C14 Os₂Sc, at the r2SCAN equilibrium geometry by LAK + Boltzmann transport with a constant mean free path (remark: the same calculation in r2SCAN missed its lab check; a component's sign depends on the scattering that is assumed; so anisotropic that a polycrystal's value can lie far from the mean) -> ordinary RH at 295 K (H ∥ a, low-field limit, negative if electron-like) 1.06 ×10⁻¹⁰ m³/C, weak-field ordinary Hall constant at 295 K for a c-axis field (positive if hole-like) 2.87 ×10⁻¹⁰ m³/C, low-field ordinary Hall constant at 295 K, averaged over field directions (positive if hole-like) 1.66 ×10⁻¹⁰ m³/C
AlPt₅P (space group P4/mmm, #123), at the r2SCAN equilibrium geometry by r2SCAN+SOC + Boltzmann transport with a constant relaxation time (remark: the same calculation in r2SCAN missed its lab check on Hall coefficients for a constant mean free path; a component's sign depends on the scattering that is assumed) -> ordinary RH at 295 K (H ∥ a, low-field limit, negative if electron-like) 13.3 ×10⁻¹⁰ m³/C, weak-field ordinary Hall constant at 295 K for a c-axis field (positive if hole-like) 0.386 ×10⁻¹⁰ m³/C, low-field ordinary Hall constant at 295 K, averaged over field directions (positive if hole-like) 9.01 ×10⁻¹⁰ m³/C
nickel beryllide (space group Pm3̄m, #221), at the r2SCAN equilibrium geometry by LAK + Boltzmann transport with a constant mean free path (remark: the same calculation in r2SCAN missed its lab check; the lattice has imaginary phonons at 295 K in one or more functionals; the mean Hall coefficient's sign depends on the scattering that is assumed) -> ordinary low-field Hall coefficient RH at 295 K (negative for electrons) -0.975 ×10⁻¹⁰ m³/C
CoZr₆As₂ (space group P6̄2m, #189), at the r2SCAN equilibrium geometry by LAK + Boltzmann transport with a constant relaxation time (remark: the same calculation in r2SCAN missed its lab check on Hall coefficients for a constant mean free path; so anisotropic that a polycrystal's value can lie far from the mean) -> ordinary RH at 295 K (H ∥ a, low-field limit, negative if electron-like) -1.60 ×10⁻¹⁰ m³/C, weak-field ordinary Hall constant at 295 K for a c-axis field (positive if hole-like) 6.73 ×10⁻¹⁰ m³/C, low-field ordinary Hall constant at 295 K, averaged over field directions (positive if hole-like) 1.18 ×10⁻¹⁰ m³/C